gaseous C6H20N4Si (SMILES CN(C)N[Si](C)(C)NN(C)C), corresponding to the crystal of space group P-1 with a primitive cell of 2 formula units by rev-vdW-DF2 => lowest harmonic vibrational frequency 14 1/cm